DFT results

β-gallium oxide [#12], Cu substituting for Ga, charge -1, spin 1/2, on the Ga site with 6 O at a mean 2.00 Å, about C1 symmetry, nucleus: Ga with 4 O at 1.82 to 1.88 Å, 3.32 Å from the atom with the most spin, mean of 2 alike; HSE06 (remark: the isotropic part lacks core polarization); isotropic hyperfine parameter a(⁶⁹Ga) 12.4 MHz; axial hyperfine coupling constant b of ⁶⁹Ga (with A∥ = a + 2b) 1.54 MHz
monoclinic IGZO [#10], pair made of N substituting for O and a Zn-on-Ga antisite defect, Ga and Zn ordered in rows, charge +3, spin 1/2, on the O site with 1 Ga and 3 In at a mean 2.15 Å, about C1 symmetry, nucleus: Ga with 5 O at 1.85 to 2.23 Å, 3.52 Å from the atom with the most spin; HSE06 (remark: the isotropic part lacks core polarization); isotropic hyperfine parameter a(⁶⁹Ga) 0.57 MHz; axial hyperfine coupling constant b of ⁶⁹Ga (with A∥ = a + 2b) 0.42 MHz